clean (110) surface of molybdenum, surface Mo atom (bonded to 10 Mo, and to N and Hf of the adsorbate; 0.2 Å above the adsorbate-free surface's top heavy atom) beside the adsorbed product of the step Hf(NMe2)4 → Hf(NMe2)3* + NMe2*, adsorbed at an areal density of 0.89/nm² / PBEsol ΔSCF on r2SCAN+rVV10 geometries (remark: its lab check passed, but had no case like this; the product may have lower forms) / core-level Mo 3d5/2 binding energy (from the Fermi level, calibrated to one measured line) 227.85 eV / core-level Mo 3d5/2 binding-energy shift (relative to the substrate's own line) -0.05 eV